Calculated properties

## C3 Hf5 Nb1 [No. 157]
r²SCAN+D3(BJ)+SOC results
ΔEf: -0.7 eV atom⁻¹